Q: What does PET-OMAD-S (machine-learned potential) give for tetragonal H₈SrY₂ [#123]?
A: The formation energy from the elements is -0.44 eV per atom.

Q: What does DFT-r2SCAN give for monoclinic Pt₃RuZn [#10] (superlattice with a 1 + 1 repeat)?
A: The electronic density of states near the Fermi level (within about 0.4 eV) is 0.988 states/eV per atom.

Task: estimate the DFT-HSE06 result for tetragonal CoFe₂Pt₃ [#123].
Answer: computed band-gap energy 0.00 eV

Q: What does BEEF-vdW give for Ba3Sr3Sn2O2 [R-3m] (1 + 1 superlattice)?
A: The V/N is 30.8 Å³/atom.

Q: What does PET-OMat-S (machine-learned potential) give for Ni6MnBi [R-3m] (2 + 2 superlattice)?
A: The VRH shear modulus G is 62.76 GPa, the polycrystalline Young's modulus (Hill) is 165.8 GPa, the Poisson's ratio νH in the Hill approximation is 0.320, the longitudinal wave velocity of the polycrystalline aggregate is 4.848 km/s, the transverse wave speed cT in a polycrystalline solid is 2.492 km/s and the θD from the mean sound velocity is 356.6 K.

Q: What does rigid-ion Morse (force field) give for orthorhombic CaMnO₂ [#47] (superlattice with a 3 + 3 repeat)?
A: The V/N is 12.4 Å³/atom.

Task: estimate the MACE-MPA-0 (machine-learned potential) result for orthorhombic CoGaPdSr [#25] (superlattice with a 1 + 1 repeat).
Answer: formation energy from the elements -0.36 eV per atom

Q: What does DFT-HSE06 give for TiCrMo2C2N2 [P-3m1] (2 + 2 superlattice)?
A: The computed band-gap energy is 0.00 eV.